With r²SCAN, we obtain for hexagonal Sc3Mg2Pt3 in P6_3/mcm a total DOS at the Fermi energy calculated with SOC of 0.62 per eV per atom and a binding energy per atom relative to free atoms (SOC included) of 4.89 eV/atom.
Calculations on Pd4AgBi in C2/m with r²SCAN yield a total DOS at the Fermi energy calculated with SOC of 0.44 per eV per atom.